At the LAK level, L12 Zr3Al (remark: doubtful: it includes the strain energy of another functional's geometry) shows an alloy formation energy referenced to the Fm-3m phases of zirconium and aluminum of -353.2 meV per atom.